cubic HfCo2Ga in No. 225 by r2SCAN => DOS near E_F (about ±0.4 eV) 0.434 states/eV per atom, spin polarisation near the Fermi level 49.09 %, largest atomic spin magnetic moment 0.752 Bohr magnetons
orthorhombic Sc2Pt5Zn (100) in No. 55, 11.1 Å thick by r2SCAN+SOC => DOS near E_F (about ±0.2 eV) 0.327 states/eV per atom
triclinic CuFeBr2I2 in No. 1, point defect Te(I) (site 1 of 2), 1 of 8 replaced by HSE06 => length of lattice vector a 6.251 Å, b 6.257 Å, unit cell dimension c 6.953 Å, mean dopant–neighbour distance over the 2 closest atoms 2.524 Å, volume change per atom -2.059 %
SnPtS3Se in Cm, sheet, 1 layer by HISS+SOC (remark: doubtful) => ionisation energy 7.10 eV
rhombohedral BiRu3O6 in No. 146, point defect V(O)^0 (4-fold site), cell size N_atoms = 30 by PBEsol => DOS near E_F (about ±0.4 eV) 0.657 states/eV per atom
monoclinic CoAlSi in No. 11, point defect Co(Si)^0, 36-site supercell, all Δμ = 0 relative to the elemental phases by r2SCAN+rVV10 (remark: doubtful: it includes the strain energy of another functional's geometry) => formation energy E_f 1.35 eV
tetragonal Sc8Ta (001) in No. 139, 4.5 Å thick by r2SCAN => surface energy γ 1.19 J/m²
Nb7Au in P4/mmm, Sc substituting for Nb (site 3 of 3), 1 in 28 by HSE06 => substitutional energy 0.18 eV
InBP2 in R3m, (11-20) surface, 3.6 Å film by r2SCAN => average distance from each atom to its closest neighbor 2.098 Å, slab thickness between the outermost nuclei 3.008 Å, shortest interatomic distance d_min 1.851 Å
rhombohedral As2SSe2 in No. 166, sheet, 1L by TM => conduction band minimum below the vacuum level 4.38 eV
Zr3C2Si in P63/mmc, neutral Si vacancy, 36-atom cell, from the pure elements by r2SCAN => formation energy E_f 1.87 eV
ScNi4Au in F-43m by PBEsol => compression modulus 188 GPa
orthorhombic Ca3MgO4 in No. 65, point defect In(Mg), 1 of 4 replaced by r2SCAN => total spin magnetic moment of the cell 1 Bohr magnetons, largest atomic spin magnetic moment 0.265 Bohr magnetons
monoclinic Au2Ga5 (001) in No. 15, 12.3 Å thick by PBEsol+D3(BJ) => DOS near E_F (about ±0.2 eV) 0.317 states/eV per atom
tetragonal Fr2RbNbTe4 in No. 121 by PET-MAD-S 1.6 (machine-learned potential) => formation energy from the elements -0.98 eV atom⁻¹
rhombohedral Rh4Cu (10-11) in No. 166, 6.9 Å thick by HSE12s (remark: doubtful: it includes the strain energy of another functional's geometry) => surface energy γ 2.34 J/m²
orthorhombic RbAgH2Br4 (010) in No. 23, 4.0 Å thick by TASK => conduction band minimum below the vacuum level 0.97 eV
cubic RhPtSi in No. 216, point defect V(Si)^0, 48-site supercell, all Δμ = 0 relative to the elemental phases by MS-PBEl (remark: doubtful: it includes the strain energy of another functional's geometry) => formation energy E_f 5.07 eV
orthorhombic Y2Cu3InGa4 in No. 21, point defect Zn(Ga) (site 1 of 3), 1 of 12 replaced by r2SCAN => length of lattice vector a 5.794 Å, b 5.815 Å, unit cell dimension c 10.62 Å, mean dopant–neighbour distance over the 4 closest atoms 2.457 Å, volume change per atom -0.006 %
monoclinic In6NP3As2 in No. 8, point defect V(In)^0 (site 1 of 6), 36-site supercell, all Δμ = 0 relative to the elemental phases by vdW-DF2 (remark: doubtful: it includes the strain energy of another functional's geometry) => formation energy E_f 0.58 eV
orthorhombic RbLi2F3 (100) in No. 71, 5.8 Å thick by r2SCAN => conduction band minimum below the vacuum level 0.57 eV
tetragonal HfAgGe2 (100) in No. 129, 3.8 Å thick by PET-MAD-S 1.6 (machine-learned potential) => surface energy γ 1.31 J/m²
orthorhombic Ir2NiCu2Al5 (010) in No. 38, 6.3 Å thick by r2SCAN+rVV10 => computed E_g 0.00 eV
rhombohedral IrNi in No. 166, point defect Cu(Ni), 1 of 16 replaced by r2SCAN+rVV10 => DOS near E_F (about ±0.4 eV) 1.303 states/eV per atom